Compound & Symmetry & System & Method & Remark & Result \\
\hline
monoclinic ZrO2 & - & Ti-vacancy pair (Ti_Zr–Vac_O), charge -1, spin 1/2, on the O site with 3 Zr at a mean 2.09 Å, about C1 symmetry, nucleus: Zr with 6 O at 2.04 to 2.29 Å, 3.85 Å from the atom with the most spin & HSE06 hybrid DFT & not checked against measurements; the sign means little, as η is near 1 & ⁹¹Zr quadrupole coupling constant CQ 39.0 MHz; asymmetry parameter of the electric-field-gradient (EFG) tensor 0.96 \\
ordered Hf0.5Zr0.5O2 & Pc & Sc-Sr pair (Sc_Hf–Sr_Hf), polar orthorhombic phase, Hf and Zr in alternate (001) planes, charge 0, spin 1/2, about C1 symmetry, nucleus: Zr with 7 O at 2.01 to 2.29 Å, 4.04 Å from the atom with the most spin & r2SCAN on HSE06 geometries & a lower, rearranged state exists & ⁹¹Zr quadrupole coupling constant CQ 24.0 MHz; site spin magnetisation (Voronoi-cell integration) 0.009 electrons \\